Computed values

crystal, space group, system, method, result
LiLa2Rh3, R-3m, (01-12) surface, r2SCAN meta-GGA, electron work function 2.72 eV
iron(III) oxybromide, Pmmn, -, r2SCAN+rVV10, "maximum on-site magnetic moment 3.70 μB; magnetisation μ_0M 0.00 T; lowest energy among non-FM spin configurations, referenced to FM -177 meV per magnetic atom"
Ca2Rh5B4, Fmmm, -, r2SCAN meta-GGA, calculated band gap 0.00 eV
Hf2CoCu, Fm-3m, -, r2SCAN meta-GGA, ρ 12.18 g/cc; energy above the convex hull of competing phases 56 meV atom⁻¹; cohesive energy (E_coh) 5.58 eV/atom; Fermi-level density of states 0.54 per eV per atom
YHf2W6, P-3m1, -, DFT (PBE), ρ 15.07 g/cc; energy above the convex hull of competing phases 62 meV atom⁻¹; cohesive energy (E_coh) 7.53 eV/atom; Fermi-level density of states 0.69 per eV per atom
"silicon (001) surface after addition of 2 B, 1 P and 2 H and removal of 2 Si (geometry 791971)", -, -, PBEsol, energy relative to the initial configuration -2.66 eV
Y2ScPt, Pnma, -, "a learned potential, on a structure that the potential relaxed and DFT didn't", "volume of the MLFF-optimized structure without DFT optimization 25.37 Å3/atom; MLIP formation energy (MLIP-relaxed structure, no DFT relaxation) -0.672 eV/atom; MLIP energy above competing phases (MLIP-relaxed structure, no DFT relaxation) 78 meV atom⁻¹"
Bi2ZrO4Cl2, I4/mmm, -, optB86b-vdW, V/N 16.2 Å3/atom
La2ScAlO6, R-3, -, r2SCAN meta-GGA, static relative permittivity 31.5
CuScTe2, I-42d, -, r2SCAN+rVV10, formation energy from the elements -0.71 eV/atom
Hf3Si2N6, P-3m1, -, r2SCAN meta-GGA, net spin moment 0.00 Bohr magnetons per atom
Mg2CoNi2Si, C2/m, -, r2SCAN meta-GGA, ρ 5.37 g/cc; cohesive energy (E_coh) 4.03 eV/atom; Fermi-level density of states 0.304 per eV per atom